ZnBr3 (zinc bromide) (C2, No. 5) by HSE06 => calculated lowest direct band-gap energy E_dir 3.619 eV, harmonic mean of the directional hole effective masses 1.765 mₑ